Formula & Space group & Case & experimental value & Method & Result \\
\hline
SrLu2HfO6 & R-3 & - & - & r2SCANh & computed minimum direct band gap 5.465 eV \\
SrAg$_{2}$SeTe & P3m1, No. 156 & +3% biaxial strain in the (10-10) plane & - & DD-PBE0 & computed minimum direct band gap 0.942 eV \\
Au3PTe2S2 & Pc & - & - & DFT (r2SCAN) & computed minimum direct band gap 0.648 eV \\
ordered AlAs$_{0.8}$Sb$_{0.2}$ & Imm2, No. 44 & +2.4% biaxial strain in the (001) plane & - & hybrid DFT (HSE06) & computed minimum direct band gap 1.609 eV; total energy per atom referenced to zero strain 9.350 meV atom⁻¹; average in-plane stress (tensile positive) 2.516 GPa \\
AgVO3 & R-3 & - & - & hybrid DFT (HSE06) & computed minimum direct band gap 2.733 eV \\
MgScAlTe$_{4}$ & I$\bar{4}$, No. 82 & -0.5% uniaxial strain along [110] & - & hybrid DFT (HSE06) & computed minimum direct band gap 2.482 eV; total energy per atom referenced to zero strain 0.099 meV atom⁻¹; uniaxial stress σ (positive in tension) -0.179 GPa \\
C$_{2}$H$_{8}$ClNOGe & P$\bar{1}$, No. 2 & - & - & r2SCAN+D3(BJ) & computed minimum direct band gap 4.529 eV \\
InAlP2 & P3m1 & on the lattice of InAlAs2 & Al0.5In0.5P (alloy, F-43m): smallest direct gap = 2.61 eV (film, 6e+17 carriers per cm³, p-type cladding layer in laser structure, photoreflectance) & GW (G₀W₀@HSE06) & computed minimum direct band gap 2.015 eV \\